HSE06 hybrid DFT gives Ag substituting for Si (site 1 of 2) in 4H-SiC (space group P63mc) (6.25% Ag) (remark: doubtful: the moment doesn't fit the electron count, so bands are partly filled on this k-mesh) a computed widest gap near the Fermi level of 0.966 eV, a computed gap between filled and empty levels of 0.000 eV, a net spin moment of the cell of 1.111 μB and a largest spin moment on one atom of 0.208 μB. When undoped SiC (4H, P63mc) is measured, the band gap is 3.23 eV (indirect).
GGA-PBEsol gives orthorhombic VInO4 (space group No. 30) a computed widest gap near the Fermi level of 2.231 eV and a computed gap between filled and empty levels of 2.231 eV.
PBEsol+D3(BJ) predicts that a neutral Ga vacancy (site 4 of 4) in orthorhombic Ga4Se3S (space group No. 31) (supercell of 32 atoms) (remark: doubtful) has a computed widest gap near the Fermi level of 0.599 eV.
DSH predicts that a neutral As vacancy (site 2 of 3) in trigonal AlGa5P3As3 (space group No. 156) (supercell of 36 atoms) has a computed widest gap near the Fermi level of 0.319 eV and a computed gap between filled and empty levels of 0.000 eV.
TPSSh gives monoclinic Sn2Ge6Se7Te (space group No. 8) a computed widest gap near the Fermi level of 0.968 eV and a computed gap between filled and empty levels of 0.968 eV.
HISS predicts that V substituting for S (4-fold site) in MgS2O7 (space group P-1) (1 in 8) (remark: doubtful) has a computed widest gap near the Fermi level of 3.740 eV.
r2SCAN+D3(BJ)-ATM gives a neutral Te vacancy (site 2 of 6) in triclinic ZnHgTe2 (space group No. 1) (supercell of 24 atoms) a computed widest gap near the Fermi level of 0.755 eV and a computed gap between filled and empty levels of 0.755 eV.
revM06 gives neutral interstitial O in tetragonal RuCaO4 (space group No. 80) (supercell of 24 atoms) a computed widest gap near the Fermi level of 3.492 eV, a computed gap between filled and empty levels of 3.492 eV, a net spin moment of the cell of 0.000 μB and a largest spin moment on one atom of 1.278 μB.
MS2 gives neutral interstitial In in monoclinic AlGa4In3N8 (space group No. 6) (supercell of 32 atoms) a computed widest gap near the Fermi level of 0.874 eV and a computed gap between filled and empty levels of 0.000 eV.
HSE06 hybrid DFT gives substitutional Ru on the Sn site in stannite SnCdCu2Se4 (site fraction 1/4) a computed widest gap near the Fermi level of 0.915 eV, a computed gap between filled and empty levels of 0.915 eV, a net spin moment of the cell of 0.000 μB and a largest spin moment on one atom of 0.002 μB. When undoped SnCdCu2Se4 (tetragonal, I-42m) is measured, the band gap is 0.89 eV.
HSE06 hybrid DFT gives substitutional In on the Hg site in spinel Cr2HgO4 (site fraction 1/4) (remark: doubtful: the moment doesn't fit the electron count, so bands are partly filled on this k-mesh) a computed widest gap near the Fermi level of 2.218 eV, a computed gap between filled and empty levels of 0.000 eV, a net spin moment of the cell of 24.5 μB and a largest spin moment on one atom of 2.963 μB.
HSE06+D3(BJ) gives a neutral S interstitial in InGa3S4 (space group R3m) (32-atom cell) a computed widest gap near the Fermi level of 1.866 eV and a computed gap between filled and empty levels of 1.866 eV.
HSE06 hybrid DFT predicts that a neutral Hg-on-Si antisite defect in orthorhombic HgCu2SiSe2Te2 (space group No. 42) (supercell of 32 atoms) has a computed widest gap near the Fermi level of 0.350 eV and a computed gap between filled and empty levels of 0.000 eV.
MS0 predicts that substitutional P on the O site (site 1 of 2) in rhombohedral NbScMg2O6 (space group No. 146) (site fraction 1/24) has a computed widest gap near the Fermi level of 1.376 eV and a computed gap between filled and empty levels of 1.376 eV.
HSE06 hybrid DFT gives substitutional Au on the Mg site in monoclinic Sn2Mg2P3As (space group No. 5) (site fraction 1/12) a computed widest gap near the Fermi level of 1.370 eV and a computed gap between filled and empty levels of 0.000 eV.
PBE0 gives monoclinic NbTa2SbO10 (space group No. 8) a computed widest gap near the Fermi level of 4.407 eV and a computed gap between filled and empty levels of 4.407 eV.